ZnInGa6 in Pmm2
functional: DFT-r2SCAN
L* (CIELAB colour): 83
a* (CIELAB colour): 1
CIELAB b* (+ yellow, − blue): -9
CIE 1976 a,b chroma: 9